(2×1)-reconstructed silicon (100) surface with one chlorine atom bonded to each dimer atom, one impact of a neutral 50 eV Ar atom, incident at 55° from the normal, on a line that passes 0.91 Å from Cl 1.9 Å above the top and 1.65 Å from Si 1.2 Å below the top, slab at 0 K; PBEsol on r²SCAN geometries (remark: not checked against measurements; a longer run might end differently; one trajectory, not a mean); E(relaxed slab) + E(departed species at rest) − E(initial slab) − E(free projectile) 4.31 eV